DFT results

| Crystal | Case | Method | Remark | Result |
|---|---|---|---|---|
| clean Cu(111) surface | reaction [C4H9S]* + TiI4 → I* + [C4H9S]TiI3 at a full inhibitor layer of butanethiol (bound by BuSH → C4H9S* + ½ H2; 6.1 per nm²), less one molecule per cell,, 1.48 nm² surface unit cell | rev-vdW-DF2//r²SCAN+rVV10 | not checked against measurements; from a constrained structure, not a true saddle; the top may be a constrained point on the way into the layer | energy of the transition state with respect to the separated reactants 1.21 eV |
| clean W(110) surface | MoCl5 adsorbed on a full inhibitor layer of FC6H4NH2 (bound by FC6H4NH2 → C6H5NF* + ½ H2; 2.7 per nm²), less one molecule per cell,, 1.48 nm² surface unit cell | optB88-vdW//r²SCAN+rVV10 | not checked against measurements | E_ads of the molecule (negative = bound) -4.40 eV |
| amorphous HfO2 with 6.7×10¹⁴ OH/cm² | reaction O-[C3H9Si]* + GaCl3 → O-GaCl2* + [C3H9Si]Cl at a full inhibitor layer of (dimethylamino)trimethylsilane (bound by SiMe3(NMe2) + H* → SiC3H9* + C2H7N; 2.5 per nm²), 1.19 nm² surface unit cell | optB88-vdW//r²SCAN+rVV10 | not checked against measurements; one patch of a glass that a learned potential made | energy of the transition state with respect to the separated reactants 0.05 eV; reaction barrier from the adsorbed state 1.87 eV; reaction energy to the adsorbed products, relative to the separated reactants -1.35 eV; reaction energy between isolated reactants and isolated products -0.88 eV |
| bare TiN(100) | reaction [C6H5N]H* + Y(MeCp)3 → [C6H5N]Y(MeCp)2* + MeCpH (Y(MeCp)3 = tris(methylcyclopentadienyl)yttrium) at a full inhibitor layer of aniline (bound by aniline → C6H6N* + ½ H2; 4.5 per nm²), less one molecule per cell,, 1.78 nm² cell, gas at 10 Pa | transition-state theory on r²SCAN+rVV10 | not checked against measurements; from a constrained structure, not a true saddle; the final products' energy is unknown; with estimated vibrations | log10 of the net rate per site in s⁻¹ at 150 °C, ignoring competing reactions -37.7; log10 of the net rate per site in s⁻¹ at 250 °C, ignoring competing reactions -31.0; log10 of the net rate per site in s⁻¹ at 350 °C, ignoring competing reactions -26.4 |
| a-SiO2 (4.1 Si-CH3/nm²) | reaction Ru(PhEt)(Et-chd) → Ru(PhEt)* + Et-chd (Ru(PhEt)(Et-chd) = (1-ethyl-1,4-cyclohexadiene)(ethylbenzene)ruthenium), cell footprint 1.45 nm², gas pressure set to 10 Pa | transition-state theory on ωB97M-V//r²SCAN+rVV10 | r2SCAN+rVV10 missed its lab check on sticking probabilities; a lower path may exist; an upper limit; from a constrained structure, not a true saddle; may include the release of crowding strain; one patch of a glass that a learned potential made; the slab may have a lower form; with estimated vibrations | log10 of the net rate per site in s⁻¹ at 150 °C, ignoring competing reactions -28.4; log10 of the net rate per site in s⁻¹ at 250 °C, ignoring competing reactions -23.7; log10 of the net rate per site in s⁻¹ at 350 °C, ignoring competing reactions -20.5; log10 of the net rate per site in s⁻¹ at 450 °C, ignoring competing reactions -18.2 |
| Co(0001) precovered with one monolayer of H in threefold fcc hollows | bis(ethylcyclopentadienyl)ruthenium adsorbed, cell footprint 0.84 nm², gas pressure set to 10 Pa | transition-state theory on r²SCAN+rVV10 | not checked against measurements; another reaction may be faster; crowded by its periodic images | log10(equilibrium coverage) of the molecularly adsorbed species at 250 °C, as a fraction of sites and with reactions neglected -4.5 |
| amorphous Al2O3 with 7.2×10¹⁴ OH/cm² | reaction O-H* + InMe3 → O-InMe2* + CH4 (InMe3 = trimethylindium) at a full inhibitor layer of (dimethylamino)trimethylsilane (bound by SiMe3(NMe2) + H* → SiC3H9* + C2H7N; 2.7 per nm²), cell footprint 1.11 nm², gas pressure set to 10 Pa | transition-state theory on ωB97M-V//r²SCAN+rVV10 | not checked against measurements; one patch of a glass that a learned potential made; the separated products may be too high; the slab has a lower form; with estimated vibrations | Ea for desorption of the gaseous product (Arrhenius, 250 °C) 0.24 eV; log10 of the desorption rate constant of the gaseous product in s⁻¹ at 250 °C 12.4 |
| clean Ir(111) surface | inhibitor layer of (dimethylamino)trimethylsilane (bound by SiMe3(NMe2) → SiC5H14N* + ½ H2), 1.59 nm² surface unit cell | rev-vdW-DF2//r²SCAN+rVV10 | r2SCAN+rVV10 missed its lab check on layers' densities and losses | stepwise reaction energy per added molecule for a coverage increase from 0 to 0.6 molecules/nm² -1.06 eV |
| amorphous MoO3, OH coverage 4.1 nm⁻² (native MoOx model) | reaction O-H* + Ru(EtCp)2 → O-Ru(EtCp)* + EtCpH (Ru(EtCp)2 = bis(ethylcyclopentadienyl)ruthenium) at a full inhibitor layer of bis(dimethylamino)dimethylsilane (bound by SiMe2(NMe2)2 + H* → SiC4H12N* + C2H7N; 2.0 per nm²), less one molecule per cell,, cell footprint 1.46 nm², gas pressure set to 10 Pa | transition-state theory on optB88-vdW//r²SCAN+rVV10 | not checked against measurements; from a constrained structure, not a true saddle; one patch of a glass that a learned potential made; the adsorbed precursor is ionized, so this holds only at about one per cell; with estimated vibrations | log10(k/s⁻¹) from the adsorbed state at 250 °C -4.3 |
| NH2/NH-terminated amorphous Si3N4 (4.3 NH2/nm², 4.3 NH/nm²) | reaction [C5H7O2]* + Mo(C6H6)2 → [C5H7O2]Mo(C6H6)* + C6H6 at a full inhibitor layer of acetylacetone (enol) (bound by Hacac + NH2* → C5H7O2* + NH3; 3.4 per nm²), less one molecule per cell,, 1.16 nm² surface unit cell | r²SCAN+rVV10 | not checked against measurements; from a constrained structure, not a true saddle; its edge-sharing tetrahedra may be unusually reactive; one patch of a glass that a learned potential made; the slab has a lower form | reaction barrier from the adsorbed state 1.27 eV |
| clean Ru(0001) surface | reaction [C6H8]H* + RuO4 → [C6H8]ORuO2(OH)* at a full inhibitor layer of 1-hexyne (bound by BuCCH → C6H9* + ½ H2; 6.3 per nm²), 1.57 nm² surface unit cell | r²SCAN+rVV10 | not checked against measurements; an unconfirmed saddle; the adsorbed precursor is ionized, so this holds only at about one per cell | reaction barrier from the adsorbed state 1.30 eV |
| W native oxide, modeled as a-WO3 with 4.1 OH/nm² | reaction Hf(NMe2)4 → HfC8H24N4(H2)* (in which the surface's O-H bond parts, with what it took from the surface in brackets; Hf(NMe2)4 = tetrakis(dimethylamido)hafnium) at a full inhibitor layer of butylphosphonic acid (bound by BuPO3H2 + OH* → PC4H10O3* + H2O; 1.4 per nm²), 1.46 nm² surface unit cell | rev-vdW-DF2//r²SCAN+rVV10 | not checked against measurements; one patch of a glass that a learned potential made | reaction energy to the adsorbed products, relative to the separated reactants -3.24 eV |
| clean CoSi2(111) terminated by a Si-Co-Si trilayer | reaction Mo(CO)6 → Mo(CO)5* + CO*, cell footprint 1.10 nm², gas pressure set to 10 Pa | transition-state theory on rev-vdW-DF2//r²SCAN+rVV10 | this method missed its lab check on sticking probabilities; a higher saddle may lie on the way; a lower, reacted state exists; includes a rearrangement of the surface; other bonds change too; the adsorbed molecule has a nearly broken bond | Arrhenius parameter Ea for the rate constant from the adsorbed state at 250 °C 0.15 eV; log10(k/s⁻¹) from the adsorbed state at 250 °C 11.3; log10(forward TOF / s⁻¹) at 250 °C, without the back reaction -1.2 |
| native cobalt oxide, modelled as wurtzite CoO(0001) with 5.7 bridging OH/nm² | reaction [C4H9O3P]* + HfCl4 → Cl* + [C4H9O3P]HfCl3* at a full inhibitor layer of butylphosphonic acid (bound by BuPO3H2 → PC4H10O3* + H*; 2.8 per nm²), less one molecule per cell,, cell footprint 1.40 nm², gas pressure set to 10 Pa | transition-state theory on r²SCAN+rVV10 | not checked against measurements; from a constrained structure, not a true saddle; with estimated vibrations | lg(A/s⁻¹) for the forward reaction of the adsorbed reactant, T = 250 °C 13.1; log10(k/s⁻¹) from the adsorbed state at 250 °C 3.1 |
| clean Pt(111) surface | reaction C4H9S* + H2 → BuSH + H* at a full inhibitor layer of butanethiol (bound by BuSH → C4H9S* + ½ H2; 5.4 per nm²), cell footprint 1.67 nm², gas pressure set to 10 Pa | transition-state theory on r²SCAN+rVV10 | this method missed its lab check on layers' densities and losses; a lower path may exist; the reference surface relaxed to a lower form | Arrhenius parameter Ea for the rate constant from the adsorbed state at 250 °C 0.67 eV; lg(A/s⁻¹) for the forward reaction of the adsorbed reactant, T = 250 °C 9.2; log10(k/s⁻¹) from the adsorbed state at 250 °C 2.7; common logarithm of the rate coefficient for the reverse process (per second) at 250 °C 11.5; log10 of the probability of reaction per gas-surface collision at 250 °C -8.8 |
| hydroxylated rutile SnO2(110) (4.7 terminal and 4.7 bridging OH per nm²) | reaction O-[C3H9Si]* + HfCl4 → O-HfCl3* + [C3H9Si]Cl at a full inhibitor layer of (dimethylamino)trimethylsilane (bound by SiMe3(NMe2) + H* → SiC3H9* + C2H7N; 2.3 per nm²), less one molecule per cell,, 1.29 nm² surface unit cell | rev-vdW-DF2//r²SCAN+rVV10 | not checked against measurements; from a constrained structure, not a true saddle; sensitive to the slab's thickness | energy of the transition state with respect to the separated reactants 1.13 eV; reaction barrier from the adsorbed state 2.50 eV |
| hexagonal La2O3(0001) surface with a hydroxyl density of 10.0 OH/nm² | reaction O-H* + Ru(dmbd)(CO)3 → O-Ru(CO)3(dmbd·H)* (Ru(dmbd)(CO)3 = tricarbonyl(2,3-dimethylbutadiene)ruthenium), 1.20 nm² surface unit cell | ωB97M-V//r²SCAN+rVV10 | r2SCAN+rVV10 missed its lab check on barriers; a lower path may exist; other bonds change too; the slab has a lower form; the surface has many forms, and lower ones may exist | reaction barrier from the adsorbed state 2.01 eV; energy of the transition state with respect to the separated reactants 1.14 eV |
| disordered RuO2 on Ru(0001) with an OH density of 3.8 nm⁻² (ruthenium native-oxide model) | reaction MoCl5 → MoCl4* + Cl* at a full inhibitor layer of acetylacetone (enol) (bound by Hacac + OH* → C5H7O2* + H2O; 2.5 per nm²), 1.57 nm² surface unit cell | optB88-vdW//r²SCAN+rVV10 | not checked against measurements; its electronic state is in doubt; one patch of a glass that a learned potential made | energy of the transition state with respect to the separated reactants -1.18 eV; reaction barrier from the adsorbed state 0.65 eV; TS energy on the inhibited surface relative to that on the uninhibited surface, each at its best site 0.81 eV; reaction energy to the adsorbed products, relative to the separated reactants -2.24 eV |
| clean Mo(110) surface | reaction [C8H18O3P]* + Mo(CO)6 → [C8H18O3P]Mo(CO)5* + CO at a full inhibitor layer of octylphosphonic acid (bound by OctPO3H2 → PC8H18O3* + ½ H2; 5.9 per nm²), cell footprint 1.54 nm², gas pressure set to 10 Pa | transition-state theory on r²SCAN+rVV10 | not checked against measurements; from a constrained structure, not a true saddle; the final products' energy is unknown; with estimated vibrations | log10 of the net rate per site in s⁻¹ at 150 °C, ignoring competing reactions -138.7; log10 of the net rate per site in s⁻¹ at 250 °C, ignoring competing reactions -112.9; log10 of the net rate per site in s⁻¹ at 350 °C, ignoring competing reactions -95.3 |
| Si(110), with one H on each top Si atom | reaction Si-H* + MoOCl4 → Si-(MoOCl4·H)*, 1.25 nm² cell | r²SCAN+rVV10 | this method missed its lab check on barriers; the path was followed in a higher electronic state | energy of the transition state with respect to the separated reactants 0.57 eV |
| bare C54-TiSi2(001) | reaction C4H9S* → C4H9* + S* at a full inhibitor layer of butanethiol (bound by BuSH → C4H9S* + H*; 5.1 per nm²), 1.57 nm² cell | r²SCAN+rVV10 | the slab has a lower form | transition-state Bader charge of the reacting Ti atom 1.36 e; transition-state Bader charge of the reacting C atom -0.07 e; transition-state Bader charge of the reacting S atom -1.10 e |